Calculated properties

GFN1-xTB (tight binding) run on cubic CuAg7 [Fm-3m, #225] (remark: without LO-TO splitting) finished: maximum zone-center phonon frequency (no LO-TO splitting) = 177 cm^-1